Pd$_5$Au$_2$Zn$_2$ [C2/m, #12], (100) face, slab thickness = 11.2 Å | vdW-DF3-opt1 | work function 5.05 eV
Sc$_4$NS [C2/m, #12], C$_\text{S}$, substituted fraction x = 1/6 | r²SCAN | substitution energy 2.20 eV
Ti3MoCo2, (101) film, about 9 Å thick ({310} on the underlying cubic axes), with Ir for the outermost Co | r²SCAN | density of states within about 0.2 eV of the Fermi level 0.704 states/eV per atom | spin polarisation near the Fermi level 32.09 % | largest spin moment on one atom 1.431 μB
Li$_4$CuNCl$_2$ [Immm, #71], (100) face, slab thickness = 3.6 Å | r²SCAN | mean distance to the nearest neighbour 1.964 Å | distance between the film's outermost nuclei 4.880 Å | shortest distance between two atoms 1.734 Å
WCu4 [Pm], neutral O interstitial, 30-atom cell | HSEsol | density of states within about 0.4 eV of the Fermi level 0.351 states/eV per atom
Ag$_2$PO$_4$ [I4/mmm, #139], neutral Va$_\text{Ag}$, 28 atoms per supercell, pure elements as reference | r²SCAN | defect formation energy 1.10 eV
SrLaAgSe3 [C2/m], Hf substituting for La, 1 in 6 | PBEsol | substitution energy 2.27 eV
Ga8Al3 [C2/m], neutral Ga vacancy (site 2 of 4), 44-atom cell, Ga-rich | PBEsol (remark: doubtful) | defect formation energy 0.16 eV